Simulation summary

Crystal & Space group & Case & Method & Result \\
\hline
Cr6Zn6B & Fd-3m, no. 227 & - & GGA-PBE & lattice constant a 11.17 Å \\
Gd3YO6 & R-3 & - & PBE+U & lattice constant a 9.798 Å; lattice constant c 11.48 Å \\
Na16TbNi12 & I-43m, no. 217 & - & GGA-PBE & lattice constant a 10.36 Å \\
Ag2CuAl & P4/mmm, no. 123 & at 16 GPa & GGA-PBEsol & lattice constant a 3.867 Å; lattice constant c 3.601 Å; density 9.444 g/cm³; mean distance to the nearest neighbour 2.642 Å; shortest distance from Al to its first shell of neighbours 2.642 Å; longest distance from Al to its first shell of neighbours 2.734 Å \\